Simulation summary

At the SCAN+rVV10 level, trigonal Pt3Ti2ZrSi3 in P3m1 ((0001) in-plane biaxial strain of -1%) shows an energy relative to the unstrained structure of 3.934 meV/atom and a mean in-plane stress σ_∥ (positive = tensile) of -3.464 GPa.
At the DFT-LDA level, hexagonal BiCa in P6_3/mmc ((0001) in-plane biaxial strain of +1.6%) (remark: doubtful) shows an energy relative to the unstrained structure of 4.082 meV/atom.
At the BEEF-vdW level, monoclinic BiSbGeO5 in Cm (+2.4% uniaxial strain parallel to [001]) shows an energy relative to the unstrained structure of 2.066 meV/atom and a uniaxial stress (+ tensile, − compressive) of 2.063 GPa.
According to r2SCAN meta-GGA, rhombohedral Li2RbSbBr6 in R-3 ((0001) in-plane biaxial strain of -1.6%) has an energy relative to the unstrained structure of 1.978 meV/atom and a mean in-plane stress σ_∥ (positive = tensile) of -0.591 GPa.
At the BEEF-vdW level, rhombohedral GaSb3Se4Te2 in R3m ((0001) in-plane biaxial strain of -0.8%) shows an energy relative to the unstrained structure of 0.923 meV/atom and a mean in-plane stress σ_∥ (positive = tensile) of -0.590 GPa.
According to r²SCAN+rVV10, rhombohedral Al4PAsSb2 in R3m (shear strain of +3.6% between the [1-100] and [11-20] directions) has an energy relative to the unstrained structure of 4.228 meV/atom and a shear stress of 1.492 GPa.
At the optB88-vdW level, wurtzite ZnTe in P6_3mc ((10-10) in-plane biaxial strain of -0.75%) shows an energy relative to the unstrained structure of 0.908 meV/atom and a mean in-plane stress σ_∥ (positive = tensile) of -0.637 GPa.
At the BEEF-vdW level, CuAu-ordered CuInS2 in P-4m2 (+1% biaxial strain in the (100) plane) shows an energy relative to the unstrained structure of 1.375 meV/atom and a mean in-plane stress σ_∥ (positive = tensile) of 1.071 GPa.